Computed values

Crystal & System & Functional & Remark & Result \\
\hline
amorphous InGaZnO4 & O atom (neighbours Ga at 1.84 Å (which has 4 O), Ga at 1.87 Å (5 O), In at 2.09 Å (5 O); 2.75 Å from the defect) at an O vacancy holding one H (charge +1; as H on metal; the missing O was bonded to 1 In, 1 Ga and 1 Zn; nearest metals Ga at 2.0 Å, In at 2.3 Å, Zn at 2.5 Å, Ga at 2.8 Å and Ga at 3.2 Å) & DFT-r2SCAN & not checked against measurements; a learned potential made the glass; without the cell's charged background, about 0.2 eV higher per unit of positive charge; with the core hole its sign may differ & initial-state oxygen 1s core-electron binding energy minus its mean value in the film without defects 0.23 eV; change in the atom's initial-state O 1s binding energy on introducing the defect 0.37 eV \\
amorphous SiO2 with 4.1 OH per nm² & reaction O-[C3H9Si]* + MoO2Cl2 → O-MoO2Cl* + [C3H9Si]Cl at a full inhibitor layer of (diethylamino)trimethylsilane (bound by SiMe3(NEt2) + H* → SiC3H9* + C4H11N; 2.8 per nm²), less one molecule per cell,, 1.45 nm² cell, gas at 10 Pa & transition-state theory on HSE06-D3(BJ)//r²SCAN+rVV10 & not checked against measurements; one patch of a glass that a learned potential made; the slab has a lower form; with estimated vibrations & log10(k/s⁻¹) from the adsorbed state at 400 °C 0.8 \\